DFT results

We ran r²SCAN+rVV10 shifted to the HSE06 gap on Cs₂InNaP₂ [Ibam] and found that its refractive index at 589 nm (along a) is 2.90, its refractive index at 589 nm (along b) is 2.81 and its refractive index at 589 nm (along c) is 3.08.
When Ag₂CaF₈Ti [P2/m] is calculated with r²SCAN shifted to the HSE06 gap, the refractive index at 589 nm (at 34° from a) is 1.62, the refractive index at 589 nm (along b) is 1.64 and the refractive index at 589 nm (at 37° from c) is 1.72.
When I₄STl₆ [P4/mnc] is calculated with r²SCAN+rVV10 shifted to the HSE06 gap, the refractive index at 589 nm (across c) is 2.85 and the refractive index at 589 nm (along c) is 3.07.
We ran r²SCAN shifted to the HSE06 gap on MgO₆RuTa [P4₂nm] and found that its refractive index at 589 nm (across c) is 2.74 and its refractive index at 589 nm (along c) is 2.78.
When CsLiO₆P₂ [Fdd2] is calculated with r²SCAN shifted to the HSE06 gap, the refractive index at 589 nm (along a) is 1.57, the refractive index at 589 nm (along b) is 1.57 and the refractive index at 589 nm (along c) is 1.56.
We ran r²SCAN+rVV10 shifted to the HSE06 gap on C₂₂H₂₄La₂O₁₆ [P1̄] and found that its refractive index at 589 nm (at 17° from a) is 1.57, its refractive index at 589 nm (at 31° from b) is 1.78 and its refractive index at 589 nm (at 29° from c) is 1.80.
When C₁₄H₉MnO₇ [P1̄] is calculated with r²SCAN+rVV10 shifted to the HSE06 gap, the refractive index at 589 nm (at 52° from c) is 1.77, the refractive index at 589 nm (at 38° from b) is 1.86 and the refractive index at 589 nm (at 53° from a) is 1.94.
We ran r²SCAN+rVV10 shifted to the HSE06 gap on Fr2VSe2S [C2/m] and found that its refractive index at 589 nm (along b) is 2.05, its refractive index at 589 nm (at 11° from a) is 2.36 and its refractive index at 589 nm (at 48° from c) is 2.50.
We ran r²SCAN shifted to the HSE06 gap on Ge₄O₉Sn [C2] and found that its refractive index at 589 nm (at 24° from c) is 1.91, its refractive index at 589 nm (along b) is 1.94 and its refractive index at 589 nm (at 49° from a) is 1.97.
When As₂BaCd₂O₈ [R3̄] is calculated with r²SCAN shifted to the HSE06 gap, the refractive index at 589 nm (across c) is 1.87 and the refractive index at 589 nm (along c) is 1.88.
We ran r²SCAN+U shifted to the HSE06 gap on MnO₈Sc₂U [Cmmm] and found that its refractive index at 589 nm (along a) is 2.42, its refractive index at 589 nm (along b) is 2.19 and its refractive index at 589 nm (along c) is 2.51.
When AsBa₂InSe₅ [Cmc2₁] is calculated with r²SCAN+rVV10 shifted to the HSE06 gap, the refractive index at 589 nm (along a) is 3.66, the refractive index at 589 nm (along b) is 2.89 and the refractive index at 589 nm (along c) is 3.35.
When RbHfSe2F [P21/m] is calculated with r²SCAN+rVV10 shifted to the HSE06 gap, the refractive index at 589 nm (nearly perpendicular to the bc plane) is 2.09, the refractive index at 589 nm (at 5° from c) is 2.41 and the refractive index at 589 nm (along b) is 3.02.
When Na2CrO4·4H2O [P21/c] is calculated with r²SCAN shifted to the HSE06 gap, the refractive index at 589 nm (perpendicular to the bc plane) is 1.66, the refractive index at 589 nm (along b) is 1.67 and the refractive index at 589 nm (along c) is 1.70. When Na2CrO4(H2O)4 (phase not stated) is measured, the refractive index is 1.321 (at 589 nm, least principal value) and the refractive index is 1.561 (at 589 nm, greatest principal value).
When RbTe₃TmZn [Cmcm] is calculated with r²SCAN+rVV10 shifted to the HSE06 gap, the refractive index at 589 nm (along a) is 2.93, the refractive index at 589 nm (along b) is 2.63 and the refractive index at 589 nm (along c) is 2.87.
We ran r²SCAN shifted to the HSE06 gap on Ba₃O₉Os₂Sr [P3̄m1] and found that its refractive index at 589 nm (across c) is 2.65 and its refractive index at 589 nm (along c) is 2.64.